crystal & theory & remark & result \\
\hline
a single Nb adatom at a B step (with a triangular microfacet) of Al(111) & RPBE & the same calculation in r2SCAN+rVV10 missed its lab check on barriers; a lower site may have been missed; the adatom is metastable, as it's lower once it enters or rearranges the surface; it may sink or react before it hops; the adatom is partly embedded, or the surface buckles under it & hopping barrier along the step's foot 0.206 eV \\
single hafnium adatom at an A-type step, with its square microfacet, on Ti(0001) & RPBE & the same calculation in r2SCAN+rVV10 missed its lab check on barriers & hopping barrier along the step's foot 0.462 eV; barrier for descending the step by a hop, from its upper edge 1.473 eV; barrier for descending the step by exchange, from its upper edge 0.504 eV \\